Calculations on SO2 (sulfurous anhydride) (#41) (at 1.5 GPa) with PBEsol+D3(BJ) yield an electron effective mass of 2.38 m_e.
Calculations on Cu2HgSiS2TeSe (#1) ((001) in-plane biaxial strain of -1.5%) with DFT-PBEsol (remark: doubtful: the gap is so narrow that the bands may be inverted) yield an electron effective mass of 0.07 m_e.
Calculations on C10H8Br2Cl2N2Pd (#2) (at 0.5 GPa) with r²SCAN+D3(BJ) (remark: doubtful) yield an electron effective mass of 7.19 m_e.
With DFT-r2SCAN, we obtain for PbCdSe2 (#186) an electron effective mass of 0.29 m_e.